Computed values

HSE06 on r2SCAN+rVV10 geometries predicts that (Ca, Hf)-codoped w-AlN with Ca on 12.5% and Hf on 12.5% of cation sites (stress-free, one quasi-random Al36Ca6Hf6N48 cell, uniform polarization reversal through the layered hexagonal structure) (remark: not checked against measurements) has a ferroelectric switching barrier of 164.9 meV per formula unit. HSE06 on r2SCAN+rVV10 geometries predicts that Ti-substituted Pca2₁ ZrO2, 6.25% of cation sites (stress-free, one quasi-random Zr30Ti2O64 cell, uniform polarization reversal through the tetragonal structure) (remark: not checked against measurements) has a ferroelectric switching barrier of 35.2 meV per formula unit. r2SCAN+rVV10 predicts that Pca2₁ ZrO2 with 12.5% Sb on cation sites, compensated by vacancies on 3.12% of O sites (stress-free, one quasi-random Zr28Sb4O62 cell, lowest unconstrained path found for polarization reversal in 32 formula units) (remark: not checked against measurements; its saddle is one of uniform reversal) has a ferroelectric switching barrier of 25.9 meV per formula unit. PBEsol predicts that Pca2₁ ZrO2 with 3.12% Ba on cation sites, compensated by vacancies on 1.56% of O sites ((111) film at +3% biaxial strain, one quasi-random Zr31BaO63 cell, uniform polarization reversal with the polar and spacer layers swapping roles) (remark: not checked against measurements) has a ferroelectric switching barrier of 22.4 meV per formula unit, an energy of the switched state relative to the initial state, with the dopant sites unchanged of 11.7 meV per formula unit and a P_s along c (ΔP/2) of 40.4 μC/cm2. LDA gives ferroelectric orthorhombic (Pca2_1) HfO2 with 4.69% uncompensated oxygen vacancies (per O site) (stress-free, Hf32O61 cell, uniform polarization reversal through the tetragonal structure) (remark: not checked against measurements) a ferroelectric switching barrier of 73.7 meV per formula unit, an energy of the switched state relative to the initial state, with the dopant sites unchanged of 0.0 meV per formula unit and a P_s along c (ΔP/2) of 59.2 μC/cm2. LDA gives wurtzite AlN with 4.17% B on the cation sublattice ((0001) film at -3% biaxial strain, one quasi-random Al46B2N48 cell, uniform polarization reversal through the layered hexagonal structure) (remark: not checked against measurements) a ferroelectric switching barrier of 647.0 meV per formula unit and an energy of the switched state relative to the initial state, with the dopant sites unchanged of 0.0 meV per formula unit. HSE06 on r2SCAN+rVV10 geometries gives wurtzite GaN with 25% Dy on the cation sublattice (stress-free, one quasi-random Ga36Dy12N48 cell, lowest unconstrained path found for polarization reversal in 48 formula units) (remark: not checked against measurements) a ferroelectric switching barrier of 79.6 meV per formula unit. r2SCAN+rVV10 predicts that polar orthorhombic (Pca21) Hf0.5Zr0.5O2 with Ga on 12.5% of the cation sites and compensating vacancies on 3.12% of the O sites (stress-free, one quasi-random Hf14Zr14Ga4O62 cell, uniform polarization reversal with oxygen crossing the cation planes, through Pbcm) (remark: not checked against measurements; includes an atom's hop to another site) has a ferroelectric switching barrier of 141.9 meV per formula unit, an energy of the switched state relative to the initial state, with the dopant sites unchanged of 17.8 meV per formula unit and a P_s along c (ΔP/2) of 76.2 μC/cm2. HSE06 on r2SCAN+rVV10 geometries gives Mg-doped wurtzite ZnO with Mg on 25% of cation sites, confined to alternate (0001) planes (stress-free, Zn36Mg12O48 cell, lowest unconstrained path found for polarization reversal in 48 formula units) (remark: not checked against measurements) a ferroelectric switching barrier of 51.0 meV per formula unit. HSE06 on r2SCAN+rVV10 geometries predicts that Pca2₁ HfO2 with 3.12% Sr on cation sites, compensated by vacancies on 1.56% of O sites (stress-free, one quasi-random Hf31SrO63 cell, lowest unconstrained path found for polarization reversal in 32 formula units) (remark: not checked against measurements) has a ferroelectric switching barrier of 65.8 meV per formula unit. PBEsol predicts that (Mg, Zr)-codoped w-AlN with Mg on 8.33% and Zr on 8.33% of cation sites (stress-free, one quasi-random Al40Mg4Zr4N48 cell, lowest unconstrained path found for polarization reversal in 48 formula units) (remark: not checked against measurements) has a ferroelectric switching barrier of 79.2 meV per formula unit. HSE06 on r2SCAN+rVV10 geometries predicts that Pca2₁ Hf0.5Zr0.5O2 with 6.25% Al on cation sites, compensated by vacancies on 1.56% of O sites ((001) film at -1% biaxial strain, one quasi-random Hf15Zr15Al2O63 cell, uniform polarization reversal with the polar and spacer layers swapping roles) (remark: not checked against measurements) has a ferroelectric switching barrier of 37.2 meV per formula unit. r2SCAN gives Pca2_1 HfO2:(Gd,Si) with 6.25% Gd and 3.12% Si on the cation sublattice and 1.56% charge-compensating V_O on the O sublattice (stress-free, one quasi-random Hf29Gd2SiO63 cell, uniform polarization reversal with the polar and spacer layers swapping roles) (remark: not checked against measurements; includes an atom's hop to another site; another path to the same state is lower) a ferroelectric switching barrier of 70.9 meV per formula unit. PBEsol predicts that wurtzite ZnO with 33.3% Mg on the cation sublattice ((0001) film at +1% biaxial strain, one quasi-random Zn32Mg16O48 cell, lowest unconstrained path found for polarization reversal in 48 formula units) (remark: not checked against measurements) has a ferroelectric switching barrier of 50.5 meV per formula unit. r2SCAN+rVV10 gives (Mg, Hf)-codoped w-GaN with Mg on 4.17% and Hf on 4.17% of cation sites (stress-free, one quasi-random Ga44Mg2Hf2N48 cell, lowest unconstrained path found for polarization reversal in 48 formula units) (remark: not checked against measurements) a ferroelectric switching barrier of 114.4 meV per formula unit. r2SCAN predicts that polar orthorhombic (Pca21) ZrO2 with Mn on 3.12% of the cation sites and compensating vacancies on 1.56% of the O sites (stress-free, one quasi-random Zr31MnO63 cell, uniform polarization reversal through the tetragonal structure) (remark: not checked against measurements) has a ferroelectric switching barrier of 32.0 meV per formula unit, an energy of the switched state relative to the initial state, with the dopant sites unchanged of 8.8 meV per formula unit and a P_s along c (ΔP/2) of 47.5 μC/cm2. PBEsol predicts that ferroelectric orthorhombic (Pca2_1) HfO2 with 1.56% uncompensated oxygen vacancies (per O site) ((001) film at -2% biaxial strain, Hf32O63 cell, lowest unconstrained path found for polarization reversal in 32 formula units) (remark: not checked against measurements; a path that begins at a vacancy wasn't tried) has a ferroelectric switching barrier of 31.6 meV per formula unit. HSE06 on r2SCAN+rVV10 geometries predicts that Pca2₁ HfO2 with 3.12% Sr on cation sites, compensated by vacancies on 1.56% of O sites ((111) film at +3% biaxial strain, one quasi-random Hf31SrO63 cell, uniform polarization reversal with the polar and spacer layers swapping roles) (remark: not checked against measurements; may be too low, as this method's own top may lie elsewhere) has a ferroelectric switching barrier of 19.5 meV per formula unit. r2SCAN+rVV10 predicts that cation–anion codoped Pca2₁ ZrO2 (Nb on 12.5% of cation sites, N on 6.25% of anion sites) (stress-free, one quasi-random Zr28Nb4O60N4 cell, uniform polarization reversal through the tetragonal structure) (remark: not checked against measurements; the tetragonal structure is distorted) has a ferroelectric switching barrier of 40.2 meV per formula unit, an energy of the switched state relative to the initial state, with the dopant sites unchanged of -0.1 meV per formula unit and a P_s along c (ΔP/2) of 54.2 μC/cm2. LDA predicts that polar orthorhombic HfO2 (space group Pca2₁) ((001) film at 0% biaxial strain, uniform polarization reversal with the polar and spacer layers swapping roles) (remark: not checked against measurements) has a ferroelectric switching barrier of 83.2 meV per formula unit and a P_s along c (ΔP/2) of 56.8 μC/cm2. PBEsol predicts that polar orthorhombic (Pca21) HfO2 with La on 12.5% of the cation sites, Ce on 6.25% of the cation sites and compensating vacancies on 3.12% of the O sites (stress-free, one quasi-random Hf26La4Ce2O62 cell, lowest unconstrained path found for polarization reversal in 32 formula units) (remark: not checked against measurements; the polar phase is strongly distorted) has a ferroelectric switching barrier of 17.6 meV per formula unit. r2SCAN gives Pca2₁ HfO2 with 3.12% Mg on cation sites, compensated by vacancies on 1.56% of O sites ((111) film at 0% biaxial strain, one quasi-random Hf31MgO63 cell, uniform polarization reversal with oxygen crossing the cation planes, through Pbcm) (remark: not checked against measurements) a ferroelectric switching barrier of 173.0 meV per formula unit, an energy of the switched state relative to the initial state, with the dopant sites unchanged of 0.0 meV per formula unit and a P_s along c (ΔP/2) of 68.0 μC/cm2. LDA predicts that polar orthorhombic (space group No. 29) HfO2 with Zr on 50% of cation sites, the dopants arranged to fill adjacent cation planes normal to c in turn (stress-free, Hf16Zr16O64 cell, uniform polarization reversal with oxygen crossing the cation planes, through Pbcm) (remark: not checked against measurements) has a ferroelectric switching barrier of 148.4 meV per formula unit, an energy of the switched state relative to the initial state, with the dopant sites unchanged of 0.0 meV per formula unit and a P_s along c (ΔP/2) of 66.8 μC/cm2. r2SCAN gives Pca2_1 ZrO2:(Y,Sc) with 6.25% Y and 6.25% Sc on the cation sublattice and 3.12% charge-compensating V_O on the O sublattice (stress-free, one quasi-random Zr28Y2Sc2O62 cell, lowest unconstrained path found for polarization reversal in 32 formula units) (remark: not checked against measurements; a more distorted form of the stress-free polar phase is lower) a ferroelectric switching barrier of 18.7 meV per formula unit.